{"compound": "otherwise clean AlSb(110)", "system": "reaction Cl* + H* → HCl(g) (recombinative desorption) at two top atoms that face each other across a trough (Al-Cl and Sb-H), 1.61 nm² cell", "method": "r2SCAN+rVV10", "zero-point energy correction to the reaction energy to the separated products [eV]": -0.03}
{"compound": "hexagonal La2O3", "space_group": "P-3m1", "system": "Al on La's site next to Al on La's site, charge 0, Ci but nearly C2h symmetry, local vibrational mode: the highest of 7", "method": "PBEsol at r2SCAN's lattice", "remark": "its lab check passed, but had no case like this", "harmonic wavenumber ν̃ [cm⁻¹]": 700}
{"compound": "BAs (F-43m) with Se replacing 1.56% of the As atoms (5.7×10²⁰ cm⁻³)", "system": "periodic dopants in the neutral charge state, lattice vectors of the r2SCAN-relaxed undoped host, spin-orbit effects omitted", "method": "TASK on r2SCAN geometries", "remark": "not checked against measurements", "E_F − E_C [eV]": 0.187}
{"compound": "aminated monoclinic HfO2(001), with 3.8 bridging NH2 and 3.8 bridging OH per nm²", "system": "O atom (in C6O6W; bonded to C; 3.3 Å above the adsorbate-free surface's top heavy atom; one of 3 alike) of reacted W(CO)6 (turned into C6H2NO6W (with NH2 from the slab, on Hf)), coverage 0.95 per nm²", "method": "r2SCAN ΔSCF on r2SCAN+rVV10 geometries", "remark": "its lab check passed, but had no case like this; the surface is metastable, as it has a lower form; other products may be lower", "O 1s core-level binding energy (CLBE, from the surface's pre-adsorption vacuum level, aligned to one measured peak) [eV]": 537.79, "XPS chemical shift of O 1s from the substrate component [eV]": 3.08, "initial-state O 1s chemical shift referenced to the substrate signal [eV]": 2.50, "ΔBE_final(O 1s) vs. substrate peak [eV]": 0.58}
{"compound": "acid hydrolysis of the Ge–O bond in the GeO2 cluster model Ge(OGeH3)2(OH)-OGeH3 by aqueous H3O⁺", "system": "with 3 extra explicit water molecules and 1 M etchant, via an associative route", "method": "ωB97M-V/SMD//B3LYP-D4", "remark": "this method missed its lab check; probably too high, as the hydronium must stay beside the bond", "reactant complex (RC) electronic energy relative to infinitely separated reactants [kJ/mol]": -58.2, "relative electronic energy of TS1 (Ge–O formation and H transfer, separated reactants set to zero) [kJ/mol]": -26.7, "first-intermediate (adduct) electronic energy relative to the free reactants [kJ/mol]": -45.3, "ΔE_elec of INT2 (adduct) vs. separated reactants [kJ/mol]": -46.7, "electronic energy of TS2 (H transfer) relative to the separated reactants [kJ/mol]": -28.2, "electronic energy of INT3 (adduct) relative to the separated reactants [kJ/mol]": -31.6}
{"compound": "a-InGaZnO4 with 6.9 surface OH sites per nm²", "system": "band of the Al-O stretch of O bonded to Al, C and Ga (mixed with the skeletal bend at O bonded to Al, C and Ga; one mode per cell) at the reacting site after the step O-AlMe(OiPr)* + H2O → O-Al(OH)(OiPr)* + CH4 (earlier: AlMe2(OiPr) monomer binds at O-H and loses Me as CH4), 1.2 nm² supercell", "method": "DFT-PBEsol", "remark": "not checked against measurements; one small patch, and a learned potential made the glass; the product may have lower forms; rough, from few k-points", "sum of the two in-plane components of the infrared intensity per cell [km/mol]": 92}
{"compound": "initially clean Mo(100) with 10.1 N atoms added per nm²", "system": "recoil ejection of N from the surface, outermost N atom with 5 N-Mo bonds to the surface, recoil along the outward surface normal, 0.79 nm² cell, 0 K", "method": "r2SCAN molecular dynamics", "remark": "this method missed its lab check on differences between elements' cohesive energies", "minimum recoil energy for ejection [eV]": 7.77, "recoil threshold energy normalised by the frozen-atom removal energy": 1.06}
{"compound": "the gas-phase protolysis NiCp2 + HBr → NiCpBr + CpH", "method": "ωB97M-V//ωB97X-D3(BJ)", "remark": "this method missed its lab check on transition metals' reaction enthalpies", "ΔH_r(T = 298 K) [kJ/mol]": -6.7, "ΔG of reaction at 100 °C and 1 bar [kJ/mol]": -20.7, "ΔG of reaction at 200 °C and 1 bar [kJ/mol]": -24.0, "ΔG of reaction at 300 °C and 1 bar [kJ/mol]": -27.0, "ΔG of reaction at 400 °C and 1 bar [kJ/mol]": -29.8}
{"compound": "orthorhombic Hf0.5Zr0.5O2 between TiN(111) electrodes", "system": "added O atom (bonded to 6 Ti at 2.13 to 2.25 Å; 1.2 Å into the electrode from the electrode's outer plane that the polarization points towards) at O on N's site (1.2 Å into the electrode from the electrode's outer plane that the polarization points towards) in a stack", "method": "r2SCAN ΔSCF", "remark": "atoms' shifts narrowly missed their lab check; one small model of the interface; the stack's own moments are left out", "O 1s CEBE (zero at E_F, scale calibrated to one measured line) [eV]": 531.80}
{"compound": "HfZrO4", "space_group": "Pc", "system": "O vacancy complexed with Al replacing Zr, polar orthorhombic phase, Hf and Zr in alternate (001) planes, charge 0, spin 1/2, on the O site with 2 Hf and 2 Zr at a mean 2.19 Å, about C1 symmetry, nucleus: O with 2 Hf at 2.06 to 2.07 Å and 1 Zr at 2.17 Å, 5.12 Å from the atom with the most spin", "method": "DFT-HSE06", "p contribution to the site's PAW-sphere spin magnetisation [electrons]": 0.008}
{"compound": "CH4* → CH3* + H* on the Mo/Si-terminated (110) surface of tetragonal MoSi2", "method": "optB88-vdW//rev-vdW-DF2", "remark": "the same calculation in rev-vdW-DF2 missed its lab check", "barrier height from the adsorbed reactant to the transition state [eV]": 0.97, "E_TS relative to the gas-phase reactant [eV]": 0.72}
{"compound": "amorphous 2:3:1 indium-gallium-zinc oxide", "system": "O atom (bonded to 4 In at 2.08 to 2.43 Å), pristine, quenched model 5", "method": "LAK on r2SCAN geometries", "remark": "such values missed their lab check; a learned potential made the glass", "¹⁷O quadrupolar coupling constant C_Q [MHz]": 2.66}
{"compound": "a single Ta adatom on bare WC(0001), ending in W", "method": "r2SCAN+rVV10", "d_min(adatom–W) at the saddle point of the lowest-energy hopping path [Å]": 2.51, "vertical distance above the clean surface's outermost atom at the saddle of the minimum-barrier hop [Å]": 1.99, "Bader charge at the transition state of the lowest-barrier hop [e]": 0.21, "abs(μ_spin) on the adatom (Hirshfeld, easiest-hop saddle) [μB]": 0.51}
{"compound": "cubic OsAl", "space_group": "Pm-3m", "system": "bound Br–vacancy pair, with the vacancy on the Al site,", "method": "PBEsol on rescaled r2SCAN geometries", "remark": "not checked against measurements; the small cell strains the interstitial, raising its energy; the lone vacancy reconstructs, with one Os atom moved from its own site to a site of Al", "log10 of the vacancy concentration per host atom required to trap 50% of the Br at 100 °C": -84.0, "log10 of the vacancy concentration per host atom required to trap 50% of the Br at 400 °C": -46.5, "log10 of the vacancy concentration per host atom required to trap 50% of the Br at 800 °C": -29.2}
{"compound": "otherwise clean InN(10-10) surface", "system": "reaction Ga(CH3)2* + H* → GaCH3* + CH4(g) (elimination from an adsorbed fragment; the group's CH3 leaves with the other site's H) at two bonded surface atoms (In-H and N-Ga(CH3)2), surface cell area 1.61 nm²", "method": "r2SCAN+rVV10", "remark": "a carrier lies partly on the slab's underside; the surface rearranged as it relaxed", "Bader charge of the reacting In atom at the transition state [e]": 1.04, "Bader charge of the reacting H atom at the transition state [e]": -0.01, "Bader charge of the reacting Ga atom at the transition state [e]": 1.49, "Bader charge of the reacting C atom at the transition state [e]": -0.39}
{"compound": "SiO2 on polar GaN surfaces", "system": "O atom (bonded to 4 Ga at 1.91 to 2.08 Å; 0.2 Å from the defect's centre; 1.4 Å into the GaN from the interface at the Ga face (0001) of GaN) at an N vacancy (charge +3; 1.3 Å into the GaN from the interface at the Ga face (0001) of GaN) in a stack", "method": "DFT-HSE06", "remark": "one small model of the interface; includes a wider rearrangement of the stack; atoms move off their sites", "ground-state intrinsic atomic orbital charge q_IAO of O [e]": -0.71}
{"compound": "amorphous-phase Ga2O3", "system": "Ga atom (bonded to 5 O; 3.90 Å from the defect) at an O vacancy holding one H (charge -1; as H on metal; the missing O was bonded to 3 Ga; nearest metals Ga at 1.6 Å, Ga at 1.9 Å, Ga at 2.1 Å, Ga at 3.2 Å and Ga at 3.4 Å)", "method": "DFT-r2SCAN", "remark": "such values missed their lab check; a learned potential made the glass; metals trap two of the electrons", "C_Q (e²qQ/h) of ⁷¹Ga [MHz]": 14.0, "quadrupole asymmetry parameter η": 0.39}
{"compound": "180° ferroelectric domain wall lying in the (10-10) plane of wurtzite CuI", "system": "zigzag-type domain wall, IDB* configuration, strained biaxially by +3% transverse to the polar axis", "method": "r2SCAN+rVV10", "remark": "not checked against measurements; the functionals may have ended in unlike forms of the wall", "domain wall energy density [mJ/m²]": 34.6}
{"compound": "hydroxylated anatase TiO2(001), OH_t density = 4.7 nm⁻² (t = terminal)", "system": "reaction O-H* + O-Ti(OMe)3* → (O)2Ti(OMe)2* + MeOH (later ligand exchange; following O-H* + Ti(OMe)4 → O-Ti(OMe)3* + MeOH; the grafted Ti is bonded to one O and one OH of the surface), surface cell area 1.28 nm²", "method": "transition-state theory on rev-vdW-DF2//r2SCAN+rVV10", "remark": "r2SCAN+rVV10 missed its lab check on barriers; may be largely strain; the products lie above the transition state", "log₁₀ of the first-order rate constant for barrier crossing at 100 °C, in s⁻¹": 3.2, "log₁₀ of the first-order rate constant for barrier crossing at 200 °C, in s⁻¹": 5.0, "log₁₀ of the first-order rate constant for barrier crossing at 300 °C, in s⁻¹": 6.2, "log₁₀ of the first-order rate constant for barrier crossing at 400 °C, in s⁻¹": 7.0}
{"compound": "the gas-phase dissociative ionization e⁻ + SiMe3(CH2tBu) → SiMe3⁺ + CH2tBu + 2 e⁻", "method": "CCSD(T)//ωB97X-D3(BJ)", "remark": "not checked against measurements", "reaction threshold energy from thermochemistry at 0 K [eV]": 10.05}
{"compound": "hydroxylated (-111) face of monoclinic-phase ZrO2 bearing 4.5 bridging OH groups per square nanometer", "system": "surface Zr atom (bonded to 6 O, and to N of the adsorbate; 1.4 Å below the adsorbate-free surface's top heavy atom; one of 2 alike) beside intact adsorbed Hf(NEtMe)4, surface coverage 0.75 nm⁻²", "method": "HSE06 ΔSCF on r2SCAN+rVV10 geometries", "remark": "its lab check passed, but had no case like this; at best metastable, as a reacted form is lower; a bond of the surface opens; less sure for a transition metal in a compound", "XPS chemical shift of Zr 3d5/2 from the substrate component [eV]": 0.02}
{"compound": "gaseous GaMe2Et", "system": "name: ethyldimethylgallium", "method": "binary-encounter-Bethe (BEB) theory on G0W0 levels//ωB97X-D3(BJ)", "remark": "not checked against measurements", "total ionisation cross section σ_ion for 70 eV electrons [Å²]": 16.1, "total ionisation cross section σ_ion for 100 eV electrons [Å²]": 15.6, "total ionisation cross section σ_ion for 200 eV electrons [Å²]": 12.4, "total ionisation cross section σ_ion for 500 eV electrons [Å²]": 7.47, "total ionisation cross section σ_ion for 1000 eV electrons [Å²]": 4.62}
{"compound": "cubic C", "space_group": "Fd-3m", "system": "Mo substitutional, charge +1, spin 1/2, about C2v symmetry, nucleus: C with 4 C at 1.50 to 1.56 Å, 2.57 Å from the atom with the most spin, mean of 4 alike", "method": "DFT-HSE06", "smallest-magnitude principal value of the ¹³C hyperfine tensor [MHz]": 25.8, "principal ¹³C hyperfine coupling constant of intermediate magnitude [MHz]": 26.0, "¹³C hyperfine tensor eigenvalue with the largest absolute value [MHz]": 33.3, "core spin-polarisation contribution to the ¹³C Fermi contact term [MHz]": -1.53}
{"compound": "Si(111), with one H on each top Si atom", "system": "reaction Si-H* + SiH(NMe2)3 → Si-SiH(NMe2)2* + HNMe2 (ligand exchange on a hydrogen-ended surface), 1.15 nm² cell", "method": "r2SCAN+rVV10", "remark": "the saddle covers only part of the step", "TS bond length of the new H-N bond [Å]": 1.02, "Si···Si distance at the TS (bond formation) [Å]": 2.50, "TS bond length of the scissile Si-H bond [Å]": 2.75, "TS bond length of the scissile Si-N bond [Å]": 2.34}
{"compound": "the gas-phase ligand exchange V(N(CH3)2)4 + AlH3 → VH(N(CH3)2)3 + AlH2(N(CH3)2)", "method": "ωB97M-V//ωB97X-D3(BJ)", "remark": "not checked against measurements", "ΔH_r(T = 298 K) [kJ/mol]": -4.8, "ΔG of reaction at 100 °C and 1 bar [kJ/mol]": -18.3, "ΔG of reaction at 200 °C and 1 bar [kJ/mol]": -22.7, "ΔG of reaction at 300 °C and 1 bar [kJ/mol]": -27.2, "ΔG of reaction at 400 °C and 1 bar [kJ/mol]": -31.8}
{"compound": "rutile GeO2", "system": "Mn replacing Ge, charge 0, spin 3/2, about D2h symmetry, nucleus: Mn with 6 O at 1.88 to 1.91 Å, part of the defect and with the most spin", "method": "PBEsol on HSE06 geometries", "remark": "not checked against measurements", "e²Qq/h (⁵⁵Mn) [MHz]": -9.46}
{"compound": "amorphous 2:1:3 indium-gallium-zinc oxide", "system": "O atom (bonded to 2 In, 1 Ga and 1 Zn; 2.45 Å from the defect) at an O vacancy holding one H (charge -1; as H on metal; the missing O was bonded to 2 In, 1 Ga and 1 Zn; nearest metals In at 1.8 Å, In at 2.2 Å, Ga at 2.4 Å, Zn at 2.8 Å and Zn at 3.4 Å)", "method": "HSE06 on r2SCAN geometries", "remark": "such values missed their lab check; a learned potential made the glass; it may ionize in a larger cell; metals trap two of the electrons, and in HSE06 such forms are almost never as stable as charge +1; includes a lasting rearrangement of the glass; the sign means little, as η is near 1", "¹⁷O quadrupolar coupling constant C_Q [MHz]": -1.69}
{"compound": "Hf0.5Zr0.5O2:Mg (Pca2₁, 6.25% cation-site substitution, 3.12% of O sites vacant for charge balance)", "system": "(001) film with ε_xx = ε_yy = 0% in the film plane, one Hf15Zr15Mg2O62 SQS supercell, all polar units switched together via the tetragonal phase", "method": "r2SCAN+rVV10", "remark": "the tetragonal structure is distorted", "volume per cation site at the transition state [Å^3]": 33.42, "theoretical electronic band gap (at the transition state) [eV]": 4.5}
{"compound": "HfO2:Ba (Pca2₁, 6.25% cation-site substitution, 3.12% of O sites vacant for charge balance)", "system": "epitaxially strained to the (001) plane of the polar phase at -2% biaxial strain, in its own lowest-energy orientation, single Hf30Ba2O62 SQS", "method": "DFT-r2SCAN", "remark": "not checked against measurements", "shortest cell edge in the pseudocubic setting [Å]": 4.929, "pseudocubic lattice parameter b_pc, with a_pc ≤ b_pc ≤ c_pc [Å]": 5.189, "length of the longest pseudocubic cell edge [Å]": 5.313}
{"compound": "gas-phase reaction AlMeCl2(AsH3) → AlMeCl2 + AsH3", "method": "a collision-limit estimate on CCSD(T)//PBE0-D3(BJ)", "remark": "not checked against measurements; at the collision or kT/h limit", "log10 of the upper limit to the high-pressure-limit rate constant (s⁻¹) at 300 °C": 13.1}
{"compound": "N at the Σ7 (321)[-111] symmetric tilt grain boundary in bcc W", "system": "1.06 solute atoms per nm²", "method": "DFT-PBEsol", "remark": "the same calculation in r2SCAN missed its lab check", "impurity segregation energy at its preferred segregation site, relative to its preferred site in bulk tungsten (negative if bound) [eV]": -2.25}
{"compound": "C-type Y2O3", "system": "F replacing O complexed with F replacing O, charge 0, atom: Y with 4 O at 2.21 to 2.32 Å and 2 F at 2.32 to 2.56 Å, 2.2 Å from the defect", "method": "PBEsol ΔSCF on r2SCAN geometries", "remark": "such values missed their lab check, which had only other elements", "Y 3d XPS chemical shift vs. the equivalent site in the defect-free crystal [eV]": 0.09, "Y 3d core-level shift with respect to the site-averaged pristine bulk value [eV]": 0.06}